Relaxed structures from a DFT study of Mg on Si's site at the Si core of the 30° Shockley partial in SiC (F-43m)

They can include metastable forms and reference structures, such as a clean host or a free molecule. Learned potentials proposed many of the starting structures, and made any amorphous part.

The defect in the dipole's cell (C288MgSi287, charge +2), relaxed in r2SCAN:
576
Lattice="16.4965 -15.1155 0.7512 15.6266 15.1155 -0.6638 0 0 12.3218" pbc="T T T"
C 9.605 7.225 -0.263
C 20.319 7.23 -0.165
Si 11.401 7.848 -0.187
Si 22.09 7.863 -0.225
C 11.418 9.748 -0.178
Si 13.271 2.825 -0.075
C 13.222 4.711 -0.131
C 18.571 4.716 -0.103
Si 15 5.339 -0.109
Si 20.334 5.358 -0.148
C 14.984 7.226 -0.13
Si 16.763 7.853 -0.125
C 16.768 9.738 -0.111
Si 13.215 10.369 -0.121
Si 18.546 10.364 -0.128
C 18.566 12.248 -0.082
C 13.259 12.265 -0.066
Si 22.19 0.36 0.048
C 16.852 2.197 -0.026
Si 18.608 2.835 -0.044
Si 15.065 12.898 -0.039
C 9.976 -0.363 0.121
C 15.179 -0.319 0.074
C 20.476 -0.31 0.134
Si 11.669 0.3 0.053
Si 16.936 0.313 0.069
C 13.502 -2.833 0.175
C 18.854 -2.835 0.198
Si 9.988 -2.25 0.231
Si 15.265 -2.204 0.153
Si 20.623 -2.205 0.222
C 22.513 -5.345 0.338
Si 8.252 -4.812 0.363
Si 24.305 -4.705 0.406
C 8.273 -2.994 0.359
C 24.308 -2.774 0.368
C 6.462 -5.392 0.451
Si 4.705 -2.234 0.541
Si 26.141 -2.214 0.595
C 4.734 -0.339 0.65
Si 3.049 0.318 0.73
C 26.296 -0.297 0.79
C 31.675 -0.32 0.819
Si 29.929 0.325 0.85
C 3.236 2.209 0.903
Si 5.059 2.817 0.971
Si 26.548 2.907 1.088
C 5.097 4.71 1.06
C 26.546 4.766 1.148
Si 24.724 0.515 1.152
Si 6.903 5.31 1.197
C 7.367 -0.502 1.257
C 8.786 2.143 1.323
C 24.769 2.31 1.257
C 10.524 4.699 1.339
Si 22.987 5.401 1.3
C 22.982 7.26 1.305
Si 8.705 7.859 1.252
Si 10.565 2.807 1.395
Si 21.25 2.867 1.437
C 15.902 4.712 1.442
C 21.231 4.739 1.391
Si 12.311 5.332 1.39
Si 17.672 5.344 1.434
C 12.301 7.225 1.367
C 17.655 7.225 1.413
Si 14.089 7.851 1.405
Si 19.428 7.856 1.384
C 14.102 9.743 1.419
C 19.428 9.733 1.396
Si 15.89 10.369 1.437
C 14.181 2.196 1.492
C 19.51 2.208 1.51
Si 15.947 2.828 1.499
C 15.93 12.26 1.489
Si 17.72 12.895 1.483
C 12.527 -0.324 1.633
C 17.84 -0.318 1.637
Si 9.001 0.268 1.575
Si 14.281 0.311 1.605
Si 19.58 0.326 1.629
C 14.4 -12.898 1.661
Si 16.191 -12.268 1.65
C 16.231 -10.379 1.72
Si 18.02 -9.754 1.738
Si 16.218 -4.719 1.749
C 16.173 -2.834 1.707
Si 12.61 -2.208 1.715
Si 17.938 -2.206 1.714
C 23.199 -0.288 1.681
Si 12.697 -9.728 1.76
C 12.69 -7.853 1.789
C 18.031 -7.863 1.768
Si 14.466 -7.227 1.762
Si 19.819 -7.242 1.809
C 14.445 -5.345 1.756
C 19.812 -5.346 1.797
Si 10.887 -4.73 1.815
Si 21.597 -4.722 1.85
C 10.855 -2.851 1.784
C 21.57 -2.818 1.801
Si 7.358 -2.303 1.838
Si 23.355 -2.192 1.85
C 23.413 -7.893 1.931
Si 9.134 -7.24 1.892
C 9.124 -5.377 1.907
C 25.213 -5.338 1.979
Si 5.574 -4.762 2.006
C 5.588 -2.893 2.031
Si 27.018 -4.736 2.098
C 27.048 -2.824 2.15
Si 5.798 0.273 2.108
Si 28.873 -2.218 2.226
C 2.188 -0.326 2.261
Si 0.446 0.318 2.299
C 28.986 -0.315 2.358
Si 27.271 0.37 2.404
C 5.989 2.152 2.502
C 27.378 2.241 2.607
Si 25.666 5.39 2.715
Si 7.817 2.74 2.785
Si 23.869 2.927 2.821
C 7.812 4.66 2.774
C 23.888 4.771 2.818
C 9.606 7.224 2.818
C 13.218 4.707 2.95
Si 9.605 5.314 2.851
Si 20.333 5.361 2.933
C 20.32 7.235 2.917
Si 11.4 7.849 2.891
Si 22.09 7.874 2.856
C 11.415 9.753 2.899
C 11.483 2.183 2.979
C 22.155 2.237 2.987
Si 13.264 2.819 3.008
Si 18.61 2.839 3.037
C 18.572 4.719 2.979
Si 14.998 5.337 2.972
C 14.984 7.225 2.95
Si 16.765 7.854 2.955
C 16.774 9.742 2.969
Si 13.214 10.369 2.957
Si 18.556 10.369 2.952
C 13.252 12.267 3.01
C 18.598 12.259 2.996
Si 15.058 12.897 3.038
Si 11.584 0.302 3.145
Si 22.232 0.377 3.139
C 16.856 2.2 3.056
C 17.059 -12.903 3.18
Si 13.544 -12.25 3.219
Si 18.86 -12.275 3.201
Si 15.272 -2.205 3.235
C 9.791 -0.344 3.221
C 15.194 -0.32 3.157
C 20.522 -0.311 3.194
Si 16.942 0.315 3.153
C 13.567 -10.369 3.286
C 18.904 -10.384 3.279
Si 20.702 -9.768 3.341
Si 15.352 -9.742 3.269
C 15.354 -7.857 3.298
Si 11.803 -7.23 3.342
Si 17.137 -7.233 3.304
C 11.785 -5.357 3.34
C 17.122 -5.344 3.297
Si 13.552 -4.72 3.297
Si 18.902 -4.722 3.321
C 13.512 -2.839 3.255
C 18.862 -2.83 3.277
Si 9.943 -2.218 3.316
Si 20.635 -2.205 3.305
C 10.031 -7.869 3.402
C 20.719 -7.869 3.363
Si 22.513 -7.252 3.444
C 22.517 -5.339 3.418
C 6.454 -5.372 3.534
Si 8.216 -4.732 3.45
Si 24.31 -4.708 3.488
C 8.178 -2.817 3.45
C 24.317 -2.771 3.451
Si 4.768 -2.242 3.616
Si 26.15 -2.213 3.683
C 4.948 -0.35 3.707
Si 3.15 0.303 3.791
C 26.305 -0.295 3.888
C 31.645 -0.321 3.893
Si 29.908 0.329 3.926
C 3.261 2.198 3.976
Si 5.075 2.807 4.044
C 5.104 4.706 4.133
Si 26.553 2.918 4.186
C 26.547 4.77 4.235
Si 24.764 0.517 4.329
C 24.776 2.311 4.35
Si 6.906 5.311 4.274
Si 8.706 7.86 4.333
C 8.752 2.125 4.422
C 10.517 4.691 4.421
Si 22.992 5.388 4.377
C 12.299 7.223 4.445
C 22.985 7.249 4.375
Si 10.551 2.793 4.482
Si 21.252 2.866 4.528
C 15.901 4.713 4.523
C 21.234 4.735 4.468
Si 12.308 5.328 4.471
Si 17.671 5.344 4.515
C 17.653 7.226 4.494
Si 14.088 7.85 4.484
Si 19.426 7.855 4.466
C 14.101 9.743 4.497
C 19.425 9.731 4.48
Si 15.891 10.369 4.515
C 14.182 2.196 4.57
C 19.516 2.206 4.589
Si 15.948 2.829 4.578
C 15.931 12.261 4.561
Si 17.723 12.896 4.553
C 14.394 -12.897 4.74
Si 16.189 -12.264 4.73
C 12.533 -0.327 4.681
C 17.859 -0.317 4.714
Si 14.282 0.31 4.667
Si 19.606 0.326 4.708
C 16.229 -10.377 4.8
Si 12.7 -9.725 4.846
Si 18.019 -9.75 4.819
C 18.031 -7.86 4.848
Si 14.468 -7.225 4.845
C 14.447 -5.344 4.839
Si 16.221 -4.717 4.831
C 10.856 -2.857 4.838
C 16.178 -2.831 4.789
Si 12.609 -2.211 4.782
Si 17.946 -2.204 4.796
C 23.21 -0.283 4.758
Si 8.93 0.261 4.827
C 12.69 -7.852 4.873
Si 19.82 -7.24 4.89
C 19.814 -5.343 4.878
Si 10.888 -4.735 4.882
Si 21.6 -4.721 4.933
C 21.576 -2.816 4.883
Si 23.361 -2.194 4.938
C 23.414 -7.891 5.009
Si 9.136 -7.246 4.952
C 9.125 -5.384 4.951
C 25.215 -5.337 5.06
Si 5.57 -4.764 5.098
C 5.575 -2.9 5.144
Si 7.336 -2.295 5.1
Si 27.02 -4.737 5.18
C 27.052 -2.825 5.23
Si 28.878 -2.219 5.308
C 2.201 -0.323 5.301
Si 0.455 0.319 5.35
C 28.996 -0.316 5.44
Si 5.722 0.29 5.361
Si 27.29 0.373 5.509
C 5.957 2.176 5.601
C 7.341 -0.49 5.681
C 27.384 2.243 5.693
Si 25.664 5.401 5.804
Si 7.798 2.755 5.876
Si 23.873 2.932 5.927
C 7.807 4.669 5.856
C 23.889 4.777 5.899
Si 9.603 5.316 5.932
C 9.606 7.226 5.898
Si 22.088 7.864 5.932
C 13.221 4.712 6.03
Si 20.332 5.357 6.015
C 14.983 7.227 6.031
C 20.319 7.229 5.995
Si 11.401 7.849 5.971
Si 16.762 7.854 6.036
C 11.418 9.749 5.977
C 16.767 9.739 6.05
Si 13.217 10.37 6.037
Si 18.545 10.365 6.033
C 11.5 2.185 6.057
C 16.854 2.198 6.134
C 22.16 2.238 6.072
Si 13.27 2.826 6.086
Si 18.61 2.836 6.119
C 18.57 4.716 6.057
Si 14.999 5.34 6.052
C 18.566 12.249 6.078
C 13.262 12.267 6.088
Si 15.069 12.899 6.116
C 15.181 -0.318 6.233
Si 11.667 0.3 6.214
Si 16.939 0.314 6.229
Si 22.25 0.378 6.243
C 17.064 -12.902 6.252
Si 18.865 -12.275 6.275
Si 13.548 -12.247 6.305
C 13.503 -2.834 6.335
Si 15.266 -2.203 6.314
C 9.975 -0.363 6.282
C 20.535 -0.309 6.275
C 13.569 -10.368 6.368
C 18.907 -10.384 6.353
Si 20.705 -9.771 6.417
Si 15.354 -9.741 6.352
C 15.357 -7.856 6.379
C 20.721 -7.871 6.442
Si 11.8 -7.223 6.425
Si 17.139 -7.231 6.386
C 11.777 -5.348 6.421
C 17.124 -5.343 6.378
Si 13.548 -4.716 6.378
Si 18.904 -4.72 6.403
C 18.867 -2.828 6.358
Si 9.988 -2.251 6.392
Si 20.641 -2.203 6.391
C 10.023 -7.85 6.484
Si 22.514 -7.253 6.524
C 22.518 -5.339 6.499
Si 8.251 -4.813 6.523
C 8.273 -2.994 6.519
C 24.318 -2.77 6.533
C 6.461 -5.391 6.609
Si 24.31 -4.707 6.572
Si 4.705 -2.233 6.701
Si 26.153 -2.214 6.768
C 4.734 -0.338 6.81
Si 3.049 0.319 6.889
C 26.309 -0.3 6.962
C 31.686 -0.319 6.962
Si 29.947 0.331 6.998
C 3.236 2.21 7.063
Si 5.06 2.818 7.132
C 5.097 4.711 7.221
Si 26.557 2.919 7.28
C 26.549 4.774 7.316
C 7.367 -0.502 7.418
C 24.781 2.319 7.441
Si 6.903 5.311 7.358
Si 8.705 7.862 7.415
Si 24.795 0.523 7.484
C 8.786 2.143 7.484
C 10.524 4.7 7.499
C 21.232 4.735 7.547
Si 22.987 5.404 7.458
C 12.301 7.227 7.527
C 22.981 7.262 7.452
Si 19.428 7.856 7.545
Si 10.565 2.807 7.556
Si 21.255 2.862 7.62
C 15.902 4.713 7.603
Si 12.311 5.333 7.551
Si 17.672 5.344 7.595
C 17.655 7.226 7.574
Si 14.088 7.853 7.566
C 14.1 9.746 7.58
C 19.427 9.733 7.556
Si 15.889 10.371 7.598
C 15.928 12.262 7.648
Si 17.72 12.895 7.644
Si 9 0.268 7.736
C 14.181 2.196 7.652
C 19.514 2.206 7.666
Si 15.948 2.828 7.659
C 14.406 -12.893 7.818
Si 16.195 -12.265 7.81
C 12.528 -0.324 7.793
C 17.851 -0.318 7.784
Si 14.281 0.311 7.764
Si 19.598 0.323 7.785
C 16.234 -10.377 7.88
Si 18.022 -9.752 7.899
Si 12.7 -9.723 7.928
C 18.033 -7.861 7.928
Si 14.468 -7.225 7.924
C 14.447 -5.343 7.917
Si 16.22 -4.717 7.91
C 10.856 -2.851 7.944
C 16.176 -2.832 7.866
Si 12.61 -2.208 7.875
Si 17.942 -2.205 7.874
C 23.221 -0.279 7.858
C 12.691 -7.85 7.951
Si 19.821 -7.241 7.971
C 19.815 -5.344 7.959
Si 10.888 -4.73 7.976
Si 21.602 -4.719 8.016
C 21.578 -2.814 7.967
Si 7.358 -2.303 7.999
Si 23.368 -2.188 8.03
C 23.414 -7.892 8.091
Si 9.135 -7.239 8.053
C 9.124 -5.376 8.066
C 25.215 -5.336 8.142
Si 5.574 -4.762 8.165
C 5.587 -2.892 8.192
Si 27.022 -4.738 8.256
C 27.061 -2.841 8.301
Si 5.796 0.273 8.269
Si 28.882 -2.212 8.383
C 2.188 -0.326 8.42
C 29.046 -0.311 8.488
Si 0.447 0.319 8.457
Si 27.334 0.359 8.601
C 5.988 2.151 8.663
C 27.393 2.245 8.777
Si 7.816 2.74 8.946
C 7.812 4.66 8.935
Si 25.662 5.399 8.887
Si 23.878 2.955 9.036
C 23.875 4.806 8.962
Si 9.605 5.314 9.012
C 9.605 7.224 8.979
Si 22.091 7.874 9.013
C 11.483 2.183 9.139
C 13.218 4.708 9.11
C 18.573 4.718 9.137
Si 14.998 5.338 9.133
Si 20.336 5.36 9.094
C 14.984 7.227 9.111
C 20.321 7.235 9.075
Si 11.4 7.85 9.052
Si 16.765 7.855 9.116
C 16.773 9.743 9.13
C 11.415 9.751 9.061
Si 13.212 10.372 9.119
Si 18.555 10.37 9.113
C 16.856 2.199 9.214
C 22.155 2.232 9.154
Si 13.264 2.82 9.168
Si 18.611 2.836 9.197
C 13.252 12.269 9.172
C 18.597 12.26 9.157
Si 15.057 12.898 9.2
C 17.06 -12.902 9.34
C 15.196 -0.319 9.312
C 20.5 -0.313 9.341
Si 11.585 0.303 9.305
Si 16.946 0.314 9.307
Si 18.86 -12.275 9.361
Si 13.545 -12.247 9.386
C 13.574 -10.365 9.448
C 18.905 -10.385 9.44
Si 15.355 -9.741 9.431
C 13.513 -2.837 9.415
C 18.856 -2.834 9.436
Si 15.272 -2.204 9.394
C 9.791 -0.343 9.382
Si 22.228 0.353 9.362
Si 20.702 -9.768 9.501
C 15.356 -7.856 9.459
C 20.719 -7.87 9.524
Si 11.804 -7.226 9.506
Si 17.137 -7.233 9.465
C 11.786 -5.352 9.5
C 17.12 -5.345 9.458
Si 13.553 -4.718 9.458
Si 18.899 -4.724 9.483
Si 9.944 -2.218 9.477
Si 20.628 -2.206 9.471
C 10.032 -7.858 9.563
Si 22.514 -7.251 9.605
C 22.518 -5.34 9.581
Si 8.217 -4.731 9.61
C 8.179 -2.816 9.611
C 24.326 -2.758 9.621
C 6.454 -5.372 9.692
Si 24.312 -4.693 9.654
Si 4.767 -2.243 9.778
Si 26.194 -2.188 9.845
C 4.945 -0.35 9.868
C 26.53 -0.374 10.029
Si 3.146 0.303 9.954
C 31.658 -0.322 10.055
Si 29.922 0.325 10.089
C 3.259 2.197 10.138
Si 5.074 2.806 10.205
C 5.103 4.705 10.294
Si 26.519 2.932 10.358
C 26.567 4.797 10.396
Si 6.905 5.31 10.435
Mg 24.773 0.46 10.475
C 24.772 2.473 10.513
Si 22.992 5.399 10.539
C 22.983 7.259 10.536
Si 8.705 7.861 10.493
C 8.752 2.125 10.583
Si 10.552 2.793 10.643
C 10.517 4.691 10.582
C 21.232 4.738 10.628
Si 12.308 5.328 10.632
C 12.299 7.223 10.607
Si 14.088 7.851 10.646
Si 19.427 7.855 10.626
C 19.425 9.731 10.641
C 14.183 2.196 10.73
C 19.51 2.206 10.748
Si 15.949 2.828 10.738
Si 21.252 2.864 10.688
C 15.902 4.712 10.683
Si 17.673 5.343 10.674
C 17.655 7.225 10.654
C 14.1 9.744 10.659
Si 15.889 10.37 10.677
C 15.929 12.262 10.725
Si 17.721 12.896 10.716
C 12.535 -0.327 10.841
Si 14.284 0.31 10.826
C 14.401 -12.898 10.902
Si 16.189 -12.266 10.892
C 16.174 -2.832 10.949
Si 12.61 -2.21 10.943
C 23.018 -0.355 10.947
C 17.846 -0.319 10.871
Si 19.591 0.322 10.865
C 16.23 -10.379 10.961
Si 18.017 -9.753 10.98
Si 12.703 -9.715 11.007
C 18.028 -7.865 11.009
C 12.698 -7.841 11.034
Si 14.47 -7.221 11.006
C 19.803 -5.357 11.039
C 14.448 -5.341 11
Si 10.889 -4.732 11.043
Si 16.22 -4.717 10.991
C 10.856 -2.855 10.999
C 21.547 -2.851 11.044
Si 17.94 -2.206 10.955
Si 8.93 0.261 10.988
Si 9.136 -7.241 11.113
Si 19.815 -7.246 11.051
C 9.125 -5.379 11.112
Si 21.586 -4.732 11.093
Si 23.321 -2.175 11.094
C 23.413 -7.893 11.17
C 25.214 -5.339 11.222
Si 5.571 -4.767 11.259
Si 27.019 -4.74 11.345
C 5.576 -2.901 11.305
Si 7.336 -2.296 11.261
C 27.056 -2.846 11.405
Si 28.876 -2.216 11.474
C 2.198 -0.324 11.468
Si 0.449 0.317 11.519
Si 5.721 0.289 11.523
C 29.026 -0.318 11.622
Si 27.301 0.341 11.611
C 7.341 -0.49 11.842
C 5.956 2.176 11.762
C 27.388 2.23 11.845
Si 7.798 2.755 12.037
Si 23.881 2.949 12.034
C 7.806 4.668 12.017
Si 25.658 5.405 11.956
C 23.875 4.805 12.077
Si 9.603 5.315 12.093
C 11.501 2.185 12.218
C 22.152 2.241 12.231
C 17.062 -12.904 12.416
Si 18.863 -12.277 12.437
Si 13.539 -12.254 12.461
C 13.572 -10.37 12.528
C 18.906 -10.386 12.515
Si 15.352 -9.744 12.512
C 15.356 -7.858 12.54
Si 17.136 -7.235 12.546
C 17.12 -5.347 12.54
Si 13.548 -4.716 12.539
Si 20.703 -9.773 12.578
C 20.719 -7.874 12.603
C 10.024 -7.844 12.646
Si 11.8 -7.221 12.584
C 11.777 -5.346 12.582
Si 18.898 -4.725 12.562
Si 22.512 -7.255 12.685
